Simulation summary

SevenNet-l3i5 (machine-learned potential) predicts that SnHgK2Se4 [I-42m] has a Voigt–Reuss–Hill shear modulus of 6.70 GPa, a VRH Young's modulus of 17.77 GPa, an elastic modulus C11 of 25.79 GPa, an elastic modulus C12 of 12.75 GPa, an elastic modulus C13 of 7.21 GPa and an elastic modulus C33 of 50.43 GPa.
r2SCAN meta-GGA predicts that Cd6Hg2S7Se [P3m1] has a calculated bandgap energy of 0.71 eV.
HSE06 hybrid DFT gives Au2RbPSe4 [I222] (biaxial ε∥ = +1.5%, (001) plane) a me* of 0.36 m_e.
rSCAN predicts that orthorhombic OsB2 [Pmmn] has a N(E) within ~0.2 eV of EF of 0.185 states/eV per atom.